Simulation summary

According to binary-encounter-Bethe (BEB) theory on G0W0 levels//ωB97X-D3(BJ), gaseous Co(SiH3)(CO)3 (name: tricarbonyl(silyl)cobalt) (remark: not checked against measurements) has a rate coefficient for ionization by electron impact (Maxwell–Boltzmann distribution, k_BT_e = 2 eV) of 4.9e-16 m³/s, a rate coefficient for ionization by electron impact (Maxwell–Boltzmann distribution, k_BT_e = 3 eV) of 3.3e-15 m³/s, a rate coefficient for ionization by electron impact (Maxwell–Boltzmann distribution, k_BT_e = 5 eV) of 2e-14 m³/s and a rate coefficient for ionization by electron impact (Maxwell–Boltzmann distribution, k_BT_e = 10 eV) of 1e-13 m³/s.